First-principles data

Ga3AlP4 (space group P-43m), point defect Au_i, an ordered alloy
functional: DD-RSH-CAM
remark: a lower state may be missing; a further charge may be stable; this method missed its lab check
maximum stable charge state: 1 e
lowest stable net charge: -1 e

HfZrO4 (space group Cmmm), point defect P_O, on the 4g site with 1 Hf + 2 Zr neighbours at a mean 2.10 Å
functional: r²SCAN with HSE06 band edges
remark: this method missed its lab check
maximum stable charge state: 7 e

orthorhombic Sb2Se3, point defect Mg_Sb, on the 4c site with 6 Se neighbours at a mean 2.95 Å
functional: HSE
remark: not checked against measurements
maximum stable charge state: 1 e
lowest stable net charge: -1 e

Al2SbAs (space group P-4m2), point defect Sr_Al, an ordered alloy
functional: HSE
remark: not checked against measurements
maximum stable charge state: 1 e
lowest stable net charge: -1 e

Ge4Se3S (space group P-1), point defect Sb_Se, an ordered alloy, on the 2i site with 3 Ge neighbours at a mean 2.57 Å
functional: HSE
remark: a further charge may be stable; not checked against measurements
maximum stable charge state: 0.00 e
lowest stable net charge: -1 e

2H-MoTe2, point defect Gd_Mo
functional: HSE
remark: not checked against measurements
maximum stable charge state: 0.00 e

3R-MoS2 (space group R3m), Be on Mo's site
functional: DD-RSH-CAM
remark: a further charge may be stable
maximum stable charge state: 0.00 e